First-principles data

Calculations on Nb2Co3Sn(10-10) surface (P63/mmc, #194) (film thickness 8.6 Å) with r2SCAN+rVV10 yield a surface energy σ of 2.96 J m-2.
With HISS+SOC, we obtain for Ba4CaF10 (I4/m) a calculated band gap E_g of 9.70 eV.
Calculations on Mg6SeS2Te3 (P31m) with DFT-PBEsol (remark: doubtful) yield a direction-averaged hole mass m_h (harmonic mean) of 0.464 m_0.
Calculations on Y6FeSb2 (P-62m, #189) with DFT-PBEsol yield a density of states within about 0.4 eV of the Fermi energy of 1.056 states/eV per atom, a spin polarization near E_F of 4.87 % and a maximum atom-resolved spin moment of 1.287 μB.
Calculations on FeNi5 (Pmmm, #47) with PET-OMat-S (machine-learned potential) (remark: without LO-TO splitting) yield a top zone-centre optical mode of 283 1/cm.
With optPBE-vdW, we obtain for Ca2Pt2GaSn3(0 1 0) surface (Cm, #8) (film thickness 10.9 Å) (remark: doubtful: it includes the strain energy of another functional's geometry) a surface energy σ of 0.85 J m-2.
With DFT-PBEsol, we obtain for TaMnCo2(1 1 0) surface (Fm-3m, #225) (film thickness 6.2 Å) a density of states within about 0.2 eV of the Fermi energy of 0.714 states/eV per atom, a spin polarization near E_F of 0.53 % and a maximum atom-resolved spin moment of 3.562 μB.
With DFT-r2SCAN, we obtain for VFeGa(1 1 0) surface (I4mm, #107) (film thickness 10.0 Å) a surface energy σ of 1.92 J m-2.